At the r2SCAN+rVV10 level, Mo(CO)6/(2×1)-O/Mo(110) with half a monolayer of threefold-site O (coverage 0.89 per nm², intact) (remark: not checked against measurements; at best metastable, as a reacted form is lower in r2SCAN+rVV10) shows an adsorption energy (negative if bound) of -0.94 eV.

According to RPBE-D3//r2SCAN+rVV10, HI on the bare p(2×2)-reconstructed Si(100) surface with buckled dimers (coverage 0.85 per nm², intact) (remark: the same calculation in r2SCAN+rVV10 missed its lab check; at best metastable, as a reacted form is lower in r2SCAN+rVV10) has an adsorption energy (negative if bound) of -0.25 eV.